DFT results

When Ba3Sr2Al5Sn [P-6m2] is calculated with DFT-r2SCAN, the absorption cross section per particle volume (C_abs/V) for a small sphere immersed in water, 400 to 700 nm is 17 μm²/μm³ and the absorption cross section per particle volume (C_abs/V) for a small sphere immersed in water, 700 to 1350 nm is 5.5 μm²/μm³.
When Ce2PbH2 [I4/mmm] is calculated with DFT-r2SCAN, the absorption cross section per particle volume (C_abs/V) for a small sphere immersed in water, 400 to 700 nm is 15 μm²/μm³ and the absorption cross section per particle volume (C_abs/V) for a small sphere immersed in water, 700 to 1350 nm is 5.0 μm²/μm³.
When Ag4Zn5Ga2 [C2/m] is calculated with DFT-r2SCAN, the absorption cross section per particle volume (C_abs/V) for a small sphere immersed in water, 400 to 700 nm is 8.1 μm²/μm³ and the absorption cross section per particle volume (C_abs/V) for a small sphere immersed in water, 700 to 1350 nm is 2.2 μm²/μm³.
When Sr2Rh6P5 [I4/mmm] is calculated with DFT-r2SCAN, the absorption cross section per particle volume (C_abs/V) for a small sphere immersed in water, 400 to 700 nm is 20 μm²/μm³ and the absorption cross section per particle volume (C_abs/V) for a small sphere immersed in water, 700 to 1350 nm is 6.7 μm²/μm³.
When Mg8Cu2Zn [Immm] is calculated with DFT-r2SCAN, the absorption cross section per particle volume (C_abs/V) for a small sphere immersed in water, 400 to 700 nm is 8.0 μm²/μm³ and the absorption cross section per particle volume (C_abs/V) for a small sphere immersed in water, 700 to 1350 nm is 3.2 μm²/μm³.
We ran DFT-r2SCAN on Cu3Sb [Fm-3m] and found that its absorption cross section per particle volume (C_abs/V) for a small sphere immersed in water, 400 to 700 nm is 9.5 μm²/μm³ and its absorption cross section per particle volume (C_abs/V) for a small sphere immersed in water, 700 to 1350 nm is 3.4 μm²/μm³.
We ran DFT-r2SCAN on YSc5Pd6 [Cmmm] and found that its absorption cross section per particle volume (C_abs/V) for a small sphere immersed in water, 400 to 700 nm is 32 μm²/μm³ and its absorption cross section per particle volume (C_abs/V) for a small sphere immersed in water, 700 to 1350 nm is 6.3 μm²/μm³.
When Sc3NiAl3Ge2 [P-62m] is calculated with DFT-r2SCAN, the absorption cross section per particle volume (C_abs/V) for a small sphere immersed in water, 400 to 700 nm is 12 μm²/μm³ and the absorption cross section per particle volume (C_abs/V) for a small sphere immersed in water, 700 to 1350 nm is 4.3 μm²/μm³.